Simulation summary

formula  system  functional  remark  result
Cl-terminated Si(001)-2×1 (except at the reaction site)  reaction Si(SiH3)4(g) → Si(SiH3)3* + SiH3* (dissociative adsorption) at the two atoms of one dimer (bare Si and bare Si), 2.36 nm² cell  r2SCAN+rVV10  this method missed its lab check on barriers  energy barrier relative to the adsorbed reactants 1.16 eV; TS energy relative to isolated reactants 0.02 eV; reverse activation energy 2.04 eV; overall activation energy (maximum energy increase from any state to any later state) 1.16 eV
Ge(100) (2×1) reconstructed surface with every dimer atom capped by one H  reaction PCl3 → PCl2* + Cl*, 1.28 nm² cell  r2SCAN+rVV10  this method missed its lab check on barriers; a lower path may exist; a structure isn't fully relaxed; other bonds change too; the saddle may be that of another motion  activation energy from the adsorbed state 2.10 eV; E_TS relative to the separated reactants 1.77 eV
otherwise uncovered silicon (001) surface with 2×1 periodicity  reaction PH2* → PH* + H* (decomposition of an adsorbed fragment; the group's H moves to a surface Si atom that is two bonds from its site, and its P atom bonds to a surface Si atom that is two bonds from its site) at the two atoms of one dimer (Ge-PH2 and Ge-H), 2.36 nm² cell  HSE06-D3(BJ)//r2SCAN+rVV10  r2SCAN+rVV10 missed its lab check on barriers; a bare dimer is flat rather than buckled in some state  activation energy 1.03 eV; reverse activation energy 1.33 eV
amorphous HfO2 with 6.7 OH per nm²  reaction O-H* + Ta(NMe2)5 → O-Ta(NMe2)4* + HNMe2 (first ligand exchange), 1.19 nm² cell  HSE06-D3(BJ)//r2SCAN+rVV10  r2SCAN+rVV10 missed its lab check on barriers; a barrierless path may exist; a more strongly bound state lies off this path; one patch of a glass that a learned potential made  activation barrier relative to the adsorbed state 0.11 eV